Calculated properties

## Pu$_2$SeS$_2$ [Immm]
r²SCAN+rVV10 results
electron band mass: 20.00 m₀

## Mg$_3$NbPt$_4$ [P4/mmm]
r2SCAN results
elastic modulus c$_{11}$: 280 GPa
elastic modulus c$_{12}$: 70.6 GPa
elastic modulus c$_{13}$: 126 GPa
elastic modulus c$_{33}$: 196 GPa
elastic modulus c$_{44}$: 97.5 GPa
elastic modulus c$_{66}$: 61.7 GPa

## K$_3$Ac$_2$PuO$_6$ [C2/m]
r²SCAN+U results
volume: 19.2 A^3/atom

## gadolinium oxynitrate [Aem2]
r²SCAN+rVV10 shifted to the HSE06 gap results
zero-frequency electronic refractive index: 1.84
high-frequency dielectric constant: 3.39
refractive index n (λ = 589 nm): 1.87
zero-frequency electronic birefringence Δn(0): 0.111
refractive-index anisotropy at 589 nm: 0.120
Abbe coefficient: 39

## Zr$_3$O$_3$N$_2$ [Cmcm]
r²SCAN+SOC results
spin-orbit-induced spin splitting in the valence band: 0.00 meV
linear spin-splitting coefficient for holes: 0.00 eV Å
energy separation of the spin-split conduction bands: 0.00 meV
conduction band spin splitting parameter α$_c$: 0.00 eV Å

## PdSnF$_6$ [P$\bar{3}$1c]
r2SCAN results
AFM–PM transition temperature T$_N$: 9.9 K
T$_{ord}$ (mean field): 16 K
Weiss constant θ: -25 K
magnon bandwidth: 5.3 meV
highest magnon speed: 4.0 km/s
slowest spin-wave velocity v$_{sw}$: 0.94 km/s

## Rb2YAcSe4 [P2/m]
r²SCAN+rVV10 results
4p orbital population per Se atom (occupied states): 4.9
band center ε_4p − E$_{VBM}$ of occupied Se states: -1.20 eV

## Zn$_2$InAsO$_6$ [C2/c]
r2SCAN results
electron band mass: 0.25 m₀

## Ta$_3$W [P4/mmm]
r2SCAN results
enthalpy of formation: -0.04 eV/atom

## A15 Nb$_3$Bi
r2SCAN results
shear modulus μ: 69.9 GPa
elastic modulus (E): 184 GPa
Poisson's ratio (μ): 0.32
crystallographic density D$_x$: 10.6 g cm⁻³
bulk modulus: 168 GPa
elastic anisotropy (universal index): 0.50

## Sc2PtSn2 [C2/m]
r2SCAN results
DOS at the Fermi level: 0.67 per eV per atom

## Sc2CS [R-3m]
r2SCAN results
enthalpy of formation: -1.55 eV/atom